Compound; Symmetry; Case; Functional; Remark; Result
C substituting for O in a Mo(110)/monoclinic HfO₂(010)/Mo(110) stack; -; in m-HfO₂, 9.8 Å from the outermost atomic plane of the electrode at interface 1, coordinated by 3 Hf, 9.4×10¹³ cm⁻²; LAK; "one site in one model; a lone defect's would differ; not checked against measurements"; formation energy E_form at the metal electrode's Fermi level (chemical potentials from graphite and the O₂ molecule) 8.21 eV
cubic Sc2O3; Ia-3; Ge migration by the interstitial mechanism, path: the lowest for long-range travel, charge +4; DFT-r2SCAN; not checked against measurements; "lowest eigenvalue of the saddle-point elastic dipole tensor relative to the orientation-averaged ground state (positive for lattice expansion) -6.4 eV; intermediate principal value of the saddle-point elastic dipole tensor relative to the orientation-averaged ground state (positive = expansive) 6.9 eV; maximum eigenvalue of the elastic dipole difference P_saddle − ⟨Pgs⟩, with ⟨ ⟩ the average over orientations (positive = expansive) 19.5 eV"